DFT results

Formula  Symmetry  Case  experimental value  Method  Result
F5 P1  P6$_{3}$/mmc  under an applied pressure of 0.5 GPa  -  vdW-DF2  volume 12.2 Å³/atom
AlBN2  Pmn21  +2% biaxial strain in the (100) plane  -  GLLB-SC  computed band gap 6.53 eV
Al4 Fe1 Pd3  P4/mmm  -  -  SOGGA  bulk modulus 181 GPa
Sn2SiGe2  R3m  at 8 GPa  -  PBEsol  lowest optical phonon at the zone centre (negative if imaginary) 14.01 cm⁻¹
As3 Be4 Na1  R$\bar{3}$m  -  -  PBEsol  formation energy -0.19 eV/atom
ferroelectric LiNbO$_{3}$  R3c  -0.5% biaxial strain parallel to (0001)  unstrained LiNbO3 (R3c): thermal conductivity = 4.2 W/(m K) (300 K), thermal conductivity = 4.5 W/(m K) (single crystal, in the basal plane, 300 K), thermal conductivity = 4.4 W/(m K) (single crystal, along c, 300 K)  r2SCAN  lowest optical phonon at the zone centre (negative if imaginary) 158.4 cm⁻¹; mean lattice thermal conductivity at 300 K 4.870 W/(m K); lattice thermal conductivity across the c axis at 300 K 4.434 W/(m K); lattice thermal conductivity along the c axis at 300 K 5.741 W/(m K); mean lattice thermal conductivity at 300 K with a single isotope of each element 4.879 W/(m K)
Mo1 Ni1 Ru2  P$\bar{6}$m2  under an applied pressure of 1.5 GPa  -  HSEsol  volume 12.9 Å³/atom
SrTiPt2Ga  I-4m2  -  -  r2SCAN  density of states within about 0.2 eV of the Fermi level 0.935 states/eV per atom
Cd2 Hg2 Se5 Zn1  Cm  lattice fixed to that of Cd$_{2}$Hg$_{2}$ZnS$_{5}$  -  HSE06  computed band gap 1.14 eV
Cr1 Ga2 S4  P$\bar{3}$m1  -0.75% biaxial strain parallel to (0001)  -  rVV10  magnetic moment 0.48 μB/atom
Nb1 Ni1  P4/nmm  -  -  LDA  density of states within about 0.4 eV of the Fermi level 0.740 states/eV per atom
Al4 Ir1 Ni2 Ru1  Pmm2  -  -  HSEsol  computed band gap 0.00 eV